When the junction between AlGaN (Al content 31.25%) and AlGaN (Al content 43.75%), (0001) orientation, at the in-plane lattice constant of GaN is calculated with HSE06 + SOC (remark: this method failed a lab check: barrier for holes), the valence band discontinuity ΔE_v (positive if higher in Al0.3125Ga0.6875N) is 0.041 eV.